Relaxed structures from a DFT study of Ge on W's site at the 1/2⟨111⟩ edge dislocation in W (Im-3m)

They can include metastable forms and reference structures, such as a clean host or a free molecule. Learned potentials proposed many of the starting structures, and made any amorphous part.

The defect in the dipole's cell (GeW608), relaxed in PBEsol with the first 428 atoms held:
609
Lattice="39.8148 0 0 0.4843 31.2347 -2.5757 0 0 7.7272" pbc="T T T"
W 0.711 15.689 -1.291
W 3.355 15.82 -1.294
W 6.01 15.929 -1.294
W 14.012 15.882 -1.284
W 8.679 15.984 -1.291
W 11.351 15.967 -1.287
W 27.293 19.743 -1.307
W 29.903 19.706 -1.28
W 32.508 19.807 -1.268
W 24.691 19.888 -1.308
W 22.074 20.048 -1.298
W 35.114 19.969 -1.275
W 37.748 20.111 -1.284
W 0.592 20.234 -1.29
W 19.429 20.182 -1.291
W 3.272 20.339 -1.292
W 16.762 20.297 -1.286
W 5.967 20.417 -1.292
W 11.377 20.444 -1.288
W 14.076 20.389 -1.286
W 8.672 20.455 -1.29
W 28.317 24.322 -1.302
W 25.301 24.433 -1.316
W 34.634 24.493 -1.264
W 22.467 24.559 -1.307
W 37.432 24.606 -1.277
W 0.388 24.712 -1.285
W 19.688 24.675 -1.297
W 3.152 24.807 -1.289
W 16.925 24.777 -1.291
W 5.909 24.88 -1.291
W 8.663 24.918 -1.29
W 11.415 24.911 -1.289
W 14.168 24.861 -1.289
W 28.538 28.661 -1.29
W 31.413 28.692 -1.287
W 25.661 28.755 -1.287
W 34.294 28.822 -1.287
W 22.781 28.905 -1.29
W 19.92 29.047 -1.291
W 37.164 28.962 -1.287
W 40.011 29.091 -1.287
W 3.028 29.21 -1.289
W 17.08 29.177 -1.29
W 5.849 29.31 -1.29
W 14.257 29.289 -1.29
W 8.653 29.368 -1.291
W 11.45 29.361 -1.29
W 31.744 24.36 -1.244
W 5.374 9.097 -0.057
W 7.901 9.272 -0.063
W 26.541 22.045 -0.076
W 0.574 0.068 -0.001
W 17.627 0.074 -0.002
W 3.426 0.197 -0.001
W 14.772 0.211 -0.003
W 6.273 0.311 -0.003
W 11.928 0.324 0
W 9.102 0.365 -0.002
W 34.573 4.195 0
W 37.372 4.295 -0.003
W 0.37 4.408 -0.006
W 3.21 4.536 -0.01
W 6.105 4.687 -0.01
W 12.079 4.715 -0.001
W 9.093 4.819 0
W 37.193 8.722 -0.002
W 39.901 8.827 -0.008
W 2.76 8.949 -0.023
W 10.375 9.293 0.041
W 37.052 13.234 0.002
W 39.701 13.363 0
W 2.523 13.502 -0.004
W 5.157 13.643 -0.005
W 7.801 13.742 -0.004
W 13.098 13.666 0.002
W 10.452 13.753 0
W 31.679 17.526 0.002
W 34.318 17.644 0.003
W 36.952 17.787 0.001
W 18.472 17.949 0.001
W 39.592 17.923 -0.003
W 2.43 18.047 -0.005
W 5.097 18.148 -0.005
W 15.82 18.071 0.002
W 7.779 18.21 -0.003
W 10.468 18.217 0
W 13.151 18.166 0.002
W 29.042 21.943 -0.008
W 23.981 22.227 -0.038
W 34.084 22.199 0.041
W 36.724 22.337 0.015
W 21.334 22.366 -0.014
W 18.644 22.481 -0.005
W 39.41 22.452 0.003
W 2.308 22.552 -0.002
W 5.031 22.632 -0.004
W 15.933 22.578 -0.001
W 7.758 22.681 -0.003
W 10.486 22.687 -0.001
W 13.212 22.651 0
W 27.516 26.477 0.012
W 30.499 26.459 -0.01
W 24.566 26.638 -0.007
W 33.462 26.607 0.008
W 21.699 26.785 -0.009
W 36.336 26.751 0.008
W 18.875 26.91 -0.005
W 39.164 26.873 0.003
W 2.158 26.983 0
W 16.072 27.02 -0.002
W 4.952 27.076 -0.002
W 7.733 27.134 -0.003
W 10.508 27.145 -0.002
W 13.285 27.104 -0.001
W 33.269 30.965 0
W 36.119 31.087 -0.002
W 38.972 31.217 -0.001
W 12.895 9.13 0.063
W 31.534 22.019 0.076
W 7.845 6.914 1.249
W 33.685 1.962 1.288
W 36.509 2.071 1.286
W 39.346 2.193 1.285
W 2.385 2.325 1.284
W 13.895 2.44 1.286
W 5.261 2.468 1.286
W 8.141 2.579 1.282
W 11.014 2.568 1.288
W 36.365 6.465 1.286
W 39.13 6.564 1.281
W 2.091 6.674 1.271
W 4.908 6.789 1.259
W 11.331 6.902 1.325
W 36.219 10.936 1.29
W 38.894 11.047 1.287
W 1.731 11.175 1.279
W 4.355 11.326 1.27
W 6.958 11.479 1.267
W 9.565 11.543 1.288
W 12.173 11.461 1.306
W 33.473 15.345 1.292
W 36.124 15.464 1.291
W 38.766 15.598 1.287
W 1.592 15.734 1.284
W 14.896 15.844 1.292
W 4.239 15.86 1.281
W 12.24 15.945 1.29
W 6.899 15.955 1.283
W 9.57 15.986 1.287
W 28.16 19.714 1.275
W 30.771 19.728 1.302
W 25.556 19.831 1.266
W 33.374 19.86 1.307
W 22.949 19.998 1.275
W 35.988 20.02 1.298
W 20.313 20.139 1.283
W 38.631 20.154 1.289
W 1.483 20.271 1.284
W 17.653 20.261 1.288
W 4.169 20.369 1.283
W 6.868 20.435 1.285
W 12.278 20.431 1.289
W 14.973 20.361 1.29
W 9.574 20.457 1.287
W 29.625 24.324 1.299
W 26.275 24.381 1.25
W 32.724 24.407 1.321
W 23.402 24.52 1.266
W 35.573 24.531 1.308
W 20.612 24.637 1.277
W 38.357 24.643 1.295
W 1.309 24.746 1.289
W 17.845 24.745 1.283
W 4.072 24.835 1.286
W 15.086 24.836 1.286
W 6.828 24.898 1.285
W 9.58 24.921 1.286
W 12.332 24.899 1.287
W 26.622 28.713 1.289
W 29.496 28.659 1.29
W 32.372 28.73 1.287
W 23.739 28.855 1.287
W 35.253 28.87 1.289
W 20.871 29.001 1.285
W 38.115 29.006 1.289
W 1.141 29.131 1.288
W 18.025 29.135 1.285
W 3.97 29.246 1.286
W 6.786 29.336 1.285
W 12.383 29.343 1.285
W 15.196 29.255 1.286
W 9.586 29.374 1.285
W 3.644 8.994 2.544
W 6.228 9.16 2.504
W 8.746 9.3 2.54
W 27.375 21.99 2.507
W 24.843 22.174 2.525
W 1.525 0.112 2.575
W 4.377 0.238 2.574
W 15.724 0.166 2.573
W 7.218 0.338 2.571
W 12.874 0.291 2.574
W 10.042 0.362 2.574
W 35.505 4.226 2.575
W 38.308 4.331 2.572
W 1.313 4.449 2.568
W 4.167 4.583 2.566
W 7.089 4.737 2.574
W 13.058 4.661 2.581
W 10.076 4.81 2.566
W 38.098 8.755 2.572
W 0.982 8.865 2.564
W 11.222 9.255 2.642
W 35.28 13.158 2.579
W 37.936 13.276 2.577
W 0.766 13.408 2.574
W 3.401 13.55 2.571
W 13.976 13.623 2.578
W 6.037 13.683 2.571
W 11.336 13.732 2.577
W 8.685 13.758 2.573
W 32.56 17.559 2.578
W 35.196 17.692 2.578
W 37.831 17.834 2.575
W 0.66 17.966 2.572
W 16.705 18.033 2.577
W 3.317 18.084 2.57
W 14.043 18.138 2.578
W 5.99 18.174 2.571
W 8.675 18.219 2.573
W 11.364 18.205 2.576
W 29.852 21.943 2.608
W 32.369 22.081 2.645
W 34.953 22.248 2.605
W 22.222 22.323 2.556
W 19.544 22.444 2.569
W 37.614 22.377 2.585
W 0.498 22.487 2.577
W 16.838 22.548 2.574
W 3.215 22.581 2.572
W 14.12 22.63 2.576
W 5.939 22.653 2.572
W 8.667 22.688 2.573
W 11.395 22.68 2.575
W 28.518 26.434 2.583
W 31.505 26.505 2.575
W 25.536 26.583 2.568
W 22.649 26.739 2.566
W 34.427 26.659 2.583
W 37.282 26.793 2.581
W 19.814 26.871 2.57
W 40.102 26.911 2.577
W 3.09 27.016 2.574
W 17.005 26.986 2.572
W 5.88 27.1 2.573
W 8.658 27.144 2.573
W 11.433 27.137 2.574
W 14.212 27.08 2.574
W 31.377 30.904 2.578
W 34.218 31.004 2.575
W 37.07 31.13 2.574
W 3.022 6.712 3.841
W 5.87 6.835 3.829
W 5.223 11.382 3.842
W 7.826 11.514 3.846
W 26.424 19.783 3.842
W 23.821 19.945 3.847
W 27.263 24.342 3.824
W 24.346 24.479 3.839
W 21.538 24.598 3.849
W 34.625 1.996 3.863
W 37.454 2.111 3.861
W 0.48 2.236 3.86
W 3.342 2.372 3.86
W 14.856 2.39 3.862
W 6.223 2.512 3.862
W 11.973 2.532 3.86
W 9.099 2.584 3.859
W 37.286 6.497 3.86
W 0.238 6.599 3.854
W 8.96 6.919 3.85
W 12.319 6.864 3.899
W 37.113 10.971 3.865
W 39.78 11.088 3.86
W 2.609 11.222 3.852
W 13.041 11.413 3.883
W 10.437 11.53 3.874
W 34.358 15.382 3.868
W 37.005 15.508 3.865
W 39.646 15.643 3.862
W 2.473 15.778 3.858
W 15.778 15.802 3.867
W 5.124 15.897 3.857
W 13.127 15.916 3.867
W 7.788 15.974 3.86
W 10.46 15.981 3.864
W 29.031 19.7 3.86
W 31.639 19.763 3.882
W 34.242 19.916 3.879
W 21.195 20.095 3.856
W 36.866 20.067 3.87
W 18.542 20.222 3.863
W 39.518 20.195 3.863
W 2.377 20.306 3.859
W 15.868 20.331 3.865
W 5.068 20.395 3.859
W 7.77 20.447 3.861
W 13.178 20.412 3.865
W 10.476 20.453 3.863
W 30.748 24.329 3.899
W 33.686 24.453 3.89
W 36.505 24.568 3.879
W 18.767 24.71 3.857
W 39.28 24.678 3.868
W 2.231 24.778 3.863
W 16.005 24.808 3.861
W 4.99 24.859 3.861
W 7.746 24.911 3.861
W 10.498 24.919 3.862
W 13.25 24.882 3.862
W 27.58 28.676 3.862
W 30.454 28.664 3.868
W 24.7 28.804 3.863
W 33.333 28.774 3.864
W 36.209 28.917 3.865
W 21.824 28.954 3.861
W 39.063 29.049 3.864
W 18.971 29.092 3.86
W 2.086 29.171 3.863
W 16.137 29.217 3.861
W 4.91 29.28 3.861
W 13.319 29.319 3.861
W 7.72 29.356 3.861
W 10.518 29.371 3.861
W 16.676 0.12 5.149
W 5.325 0.277 5.149
W 13.822 0.253 5.149
W 8.161 0.356 5.148
W 36.438 4.259 5.149
W 39.246 4.369 5.146
W 2.259 4.491 5.142
W 5.133 4.634 5.141
W 11.078 4.768 5.137
W 39.001 8.79 5.146
W 1.873 8.905 5.135
W 4.513 9.043 5.108
W 7.064 9.223 5.073
W 1.645 13.455 5.149
W 4.278 13.598 5.146
W 6.918 13.717 5.147
W 38.711 17.879 5.149
W 1.544 18.008 5.147
W 4.206 18.118 5.146
W 6.884 18.195 5.147
W 28.222 21.951 5.107
W 25.703 22.115 5.086
W 23.107 22.277 5.124
W 20.442 22.406 5.141
W 17.742 22.515 5.148
W 4.122 22.608 5.147
W 6.848 22.669 5.148
W 29.501 26.424 5.149
W 23.604 26.691 5.143
W 20.755 26.829 5.144
W 17.939 26.949 5.147
W 6.806 27.119 5.148
W 9.583 27.148 5.149
W 15.141 27.052 5.149
W 39.438 0.025 5.15
W 2.475 0.155 5.151
W 10.984 0.347 5.151
W 14.028 4.606 5.156
W 8.095 4.783 5.159
W 36.287 8.69 5.151
W 12.057 9.2 5.225
W 9.556 9.3 5.156
W 36.167 13.195 5.154
W 38.819 13.319 5.152
W 12.218 13.703 5.154
W 9.568 13.762 5.15
W 33.439 17.599 5.154
W 36.074 17.739 5.153
W 17.589 17.992 5.153
W 14.932 18.106 5.154
W 9.572 18.221 5.15
W 12.259 18.189 5.153
W 30.696 21.97 5.212
W 33.223 22.145 5.207
W 35.836 22.293 5.172
W 38.511 22.415 5.157
W 1.403 22.52 5.151
W 15.027 22.606 5.151
W 9.577 22.69 5.15
W 12.304 22.668 5.151
W 26.515 26.529 5.15
W 32.489 26.555 5.159
W 35.384 26.706 5.16
W 38.225 26.834 5.155
W 1.223 26.947 5.152
W 4.022 27.047 5.15
W 12.358 27.123 5.15
W 32.322 30.931 5.152
W 35.168 31.045 5.15
W 38.021 31.173 5.15
W 35.567 2.032 6.438
W 38.399 2.151 6.436
W 1.431 2.28 6.436
W 4.301 2.42 6.437
W 12.933 2.49 6.436
W 7.182 2.55 6.436
W 10.057 2.582 6.439
W 35.444 6.435 6.438
W 38.208 6.53 6.435
W 1.163 6.636 6.426
W 3.961 6.749 6.413
W 6.849 6.882 6.393
W 35.324 10.903 6.442
W 38.005 11.008 6.439
W 0.849 11.131 6.433
W 3.483 11.273 6.424
W 6.089 11.435 6.417
W 8.694 11.537 6.429
W 35.241 15.422 6.443
W 37.886 15.553 6.44
W 13.293 6.811 6.466
W 10.273 6.922 6.451
W 11.304 11.501 6.455
W 19.299 15.621 -1.288
W 16.659 15.758 -1.285
W 26.235 4.124 0.002
W 29.01 4.097 0.001
W 31.787 4.124 0.001
W 23.453 4.19 -0.002
W 20.667 4.302 0.004
W 17.841 4.415 0.005
W 14.992 4.554 0.007
W 23.562 8.639 -0.014
W 26.282 8.575 0.008
W 29.019 8.553 -0.003
W 31.744 8.573 0.005
W 34.474 8.634 0.001
W 20.863 8.729 -0.006
W 18.158 8.838 0.008
W 15.491 8.967 0.025
W 29.021 13.02 0
W 31.711 13.047 0.002
W 23.662 13.139 -0.008
W 26.336 13.051 -0.002
W 34.39 13.124 0.003
W 21.013 13.244 -0.003
W 18.366 13.384 -0.001
W 15.732 13.527 0.003
W 26.379 17.539 -0.005
W 29.029 17.482 -0.001
W 23.743 17.667 -0.004
W 21.111 17.812 -0.002
W 27.611 30.896 -0.002
W 30.434 30.887 0.002
W 24.773 30.991 0.001
W 21.92 31.124 0.002
W 25.276 1.928 1.288
W 28.075 1.874 1.287
W 30.875 1.887 1.287
W 22.458 2.027 1.29
W 19.624 2.154 1.291
W 16.771 2.291 1.288
W 25.355 6.344 1.278
W 28.097 6.327 1.288
W 30.847 6.333 1.29
W 22.603 6.446 1.296
W 33.605 6.383 1.288
W 19.828 6.531 1.29
W 17.062 6.648 1.302
W 14.249 6.764 1.31
W 25.423 10.848 1.274
W 28.117 10.787 1.285
W 30.823 10.794 1.29
W 33.528 10.847 1.29
W 22.734 10.906 1.288
W 20.053 11.025 1.284
W 17.403 11.146 1.294
W 14.775 11.3 1.302
W 25.469 15.325 1.282
W 28.134 15.259 1.283
W 30.808 15.268 1.288
W 22.818 15.442 1.283
W 20.177 15.575 1.287
W 17.54 15.713 1.29
W 18.581 0.029 2.574
W 27.165 4.103 2.578
W 29.935 4.1 2.577
W 32.715 4.143 2.577
W 24.384 4.163 2.577
W 21.59 4.257 2.576
W 18.784 4.375 2.58
W 15.947 4.505 2.583
Ge 24.479 8.611 2.576
W 27.22 8.563 2.578
W 29.922 8.555 2.579
W 32.658 8.59 2.577
W 21.741 8.697 2.573
W 35.379 8.661 2.577
W 19.058 8.799 2.578
W 16.373 8.921 2.594
W 13.755 9.071 2.624
W 27.233 13.04 2.575
W 29.919 13.022 2.576
W 24.553 13.106 2.571
W 32.605 13.067 2.578
W 21.889 13.215 2.57
W 19.244 13.338 2.574
W 16.609 13.478 2.577
W 27.261 17.51 2.571
W 29.911 17.483 2.576
W 24.62 17.619 2.571
W 21.989 17.764 2.574
W 19.353 17.904 2.576
W 28.553 30.882 2.577
W 25.72 30.952 2.575
W 22.871 31.078 2.578
W 20.015 31.215 2.575
W 26.212 1.9 3.864
W 29.01 1.87 3.864
W 31.809 1.907 3.864
W 23.4 1.992 3.865
W 20.573 2.112 3.867
W 17.725 2.244 3.865
W 29.018 6.319 3.867
W 31.766 6.347 3.864
W 23.505 6.392 3.876
W 26.256 6.352 3.859
W 34.524 6.407 3.864
W 20.754 6.502 3.868
W 17.988 6.608 3.872
W 15.193 6.724 3.884
W 26.307 10.802 3.854
W 29.022 10.788 3.866
W 31.725 10.805 3.864
W 23.617 10.9 3.869
W 34.427 10.874 3.867
W 20.945 10.981 3.862
W 18.286 11.103 3.865
W 15.648 11.246 3.875
W 26.357 15.298 3.858
W 29.027 15.255 3.861
W 31.697 15.287 3.866
W 23.701 15.398 3.858
W 21.059 15.527 3.862
W 18.419 15.667 3.865
W 22.673 8.666 5.141
W 28.12 13.019 5.148
W 22.778 13.168 5.145
W 20.127 13.292 5.149
W 28.144 17.489 5.149
W 25.498 17.578 5.147
W 22.866 17.715 5.148
W 26.667 30.92 5.15
W 25.314 4.138 5.156
W 28.08 4.104 5.151
W 30.861 4.108 5.153
W 22.527 4.228 5.152
W 33.642 4.167 5.152
W 19.724 4.335 5.155
W 16.898 4.46 5.158
W 25.392 8.591 5.163
W 28.103 8.555 5.159
W 30.835 8.562 5.152
W 33.564 8.61 5.154
W 19.953 8.763 5.158
W 17.266 8.877 5.161
W 14.616 9.017 5.189
W 30.815 13.032 5.153
W 25.447 13.079 5.15
W 33.498 13.093 5.154
W 17.487 13.43 5.151
W 14.855 13.576 5.155
W 30.796 17.5 5.153
W 20.232 17.86 5.151
W 29.494 30.876 5.152
W 23.823 31.033 5.154
W 20.968 31.171 5.152
W 27.146 1.881 6.439
W 29.941 1.876 6.439
W 32.746 1.932 6.44
W 24.338 1.959 6.44
W 21.514 2.066 6.442
W 18.677 2.198 6.442
W 15.814 2.339 6.439
W 27.185 6.33 6.439
W 29.931 6.325 6.44
W 24.429 6.384 6.441
W 32.685 6.363 6.441
W 21.669 6.465 6.443
W 18.909 6.57 6.447
W 27.221 10.8 6.436
W 29.923 10.787 6.44
W 32.627 10.825 6.442
W 21.832 10.95 6.437
W 24.519 10.854 6.436
W 19.168 11.061 6.44
W 16.524 11.195 6.447
W 27.247 15.277 6.434
W 29.916 15.257 6.439
W 32.586 15.313 6.443
W 24.584 15.357 6.433
W 21.937 15.486 6.436
W 16.13 6.686 6.456
W 13.907 11.356 6.457
